{"formula": "unsupported 6-cation-layer HfO2 (001) slab cleaved from the monoclinic P21/c phase", "case": "2×1 cell, bare, doped with 1 Al for Hf and 1 interstitial H per 53 Å² cell, dopants in the middle layers", "xc": "LDA on r2SCAN+rVV10 geometries", "remark": "not checked against measurements", "dopant solution energy (sources: corundum and H2O, sink: monoclinic HfO2) [eV per Al]": 0.789, "size of the change in the vacuum-level discontinuity caused by doping [eV]": 0.05}